formula; symmetry; system; theory; remark; result
polar orthorhombic (Pca21) ZrO2 with Ge on 6.25% of the cation sites; -; clamped to the polar phase's (001) plane at -3% biaxial strain, in its own lowest orientation, one quasi-random Zr30Ge2O64 cell; r2SCAN+rVV10; -; "volume per cation site 33.55 Å³; mean in-plane stress (positive if tensile) -3.1 GPa"
diamond cubic elemental silicon; -; defect pair of an arsenic substitutional and a platinum substitutional, charge -1, spin 1, about C3v symmetry, nucleus: Si with 1 Pt at 2.31 Å and 3 Si at 2.33 to 2.36 Å, 2.31 Å from the atom with the most spin, mean of 3 alike; r2SCAN on HSE06 geometries; "the ground state is unsure; sensitive to the k-mesh"; net spin on the atom (in its Voronoi cell) 0.199 electrons
CH2OH(ads) on IrSi(011) (b < a < c setting) with outermost Si layer; -; -; r2SCAN+rVV10//rev-vdW-DF2; the same calculation in rev-vdW-DF2 missed its lab check; formation energy (against CH4(g), H2O(g) and H2(g)) 0.69 eV
gas-phase reaction TiCl3(OH) → TiCl3 + OH; -; -; PBE0-D3(BJ); -; "Ti-O distance to the leaving ligand in the reactant 1.748 Å; total Wiberg-Mayer bond order to the leaving ligand 1.16; relaxed force constant of the bond that breaks 378 N/m; Bader charge on the leaving ligand in the reactant -0.51 e; electronic dissociation energy to unrelaxed fragments 449 kJ/mol"
α-cristobalite SiO2(101) with 4.9 single silanols per nm²; -; "Al atom (in AlClH2N; bonded to N and Cl, and to 2 O of the surface) of the adsorbed product of the step O-AlCl2* + NH3 → O-AlCl(NH2)* + HCl (earlier: AlCl3 monomer binds at O-H and loses Cl as HCl), coverage 0.61 per nm²"; r2SCAN+rVV10; the product may have lower forms; "bond length Al-N 1.82 Å; bond length Al-Cl 2.14 Å; shortest bond length Al-O (to the surface) 1.71 Å; longest bond length Al-O (to the surface) 1.93 Å; height above the adsorbate-free surface's top heavy atom 0.8 Å"
Ge dopant on the Ga sublattice at the (10-10)-plane 180° domain wall in wurtzite GaN; -; inversion boundary IDB* with zigzag structure, defect with q = +1, periodic wall area 99 Å² per defect; PBEsol on r2SCAN+rVV10 geometries; "not checked against measurements; uncorrected for its images' field, which can attract the wall"; "binding energy to the wall (positive if they attract) 0.100 eV; size of its energy difference between the two domains 0.000 eV"
alpha-GeTe; R3m; interstitial Cu; r2SCAN+rVV10; -; Bader charge of the Cu atom (defect charge +1) 0.14 e
solid W(C4H6F3O)4O (C4H6F3O has SMILES CC(C)([O-])C(F)(F)F); -; molecular crystal, space group C2/c, Z = 2 in the primitive cell; rev-vdW-DF2; "this method missed its lab check on differences between like compounds; melting and decomposition are ignored; this method overstates metal-organics' vapor pressures, on average over tenfold; a very soft mode may overstate the entropy and pressure; this functional's sublimation energies depend on the pseudopotentials"; "log10 of the vapor pressure in Pa (25 °C) -4.2; log10 of the vapor pressure in Pa (100 °C) 0.1; log10 of the vapor pressure in Pa (150 °C) 2.2; log10 of the vapor pressure in Pa (200 °C) 3.7; sublimation temperature at a vapor pressure of 1 Torr 422 K"
a shorted capacitor of polar (Pca21) Hf0.5Zr0.5O2 (111) between Ru(0001) electrodes; -; 6 cation planes thick, ordered alloy, hcp Ru strained to fit the film, abrupt single-domain model, polarization counted from cubic fluorite, with 1/2 N added for each outermost cation at its top interface, polarized toward the top interface; PBEsol on r2SCAN+rVV10 geometries; not checked against measurements; out-of-plane electric field in the film (negative if it opposes the polarization) 1.9 MV/cm
t-Hf0.5Zr0.5O2:Gd (P42/nmc) with 6.25% Gd on the cation sublattice and 1.56% charge-compensating V_O on the O sublattice; -; film constrained in plane to the (111) net of the polar phase, biaxially strained by -1%, own lowest-energy orientation, alloy modeled by one Hf15Zr15Gd2O63 SQS; DFT-LDA; the same calculation in r2SCAN+rVV10 missed its lab check; energy relative to the polar Pca21 film -5.5 meV per formula unit
Ti in place of one Rh atom 4.3 Å below the Rh(111) surface; -; -; BEEF-vdW on rescaled rev-vdW-DF2 geometries; the same calculation in rev-vdW-DF2 missed its lab check on pure metals; substitution energy (Ti taken from solid Ti, Rh returned to solid Rh) -2.35 eV
aqueous-phase deprotonation reaction [Ni(NH2OH)(H2O)5]²⁺ → [Ni(NH2O)(H2O)5]⁺ + H⁺; -; ligand, in any protonation state: hydroxylamine; r2SCAN-D4/SMD//B3LYP-D4 with 12 explicit outer waters; "the same calculation in ωB97M-V/SMD missed its lab check; the method's mean absolute error on like measurements is 2.6 log units"; pKa at 25 °C 4.3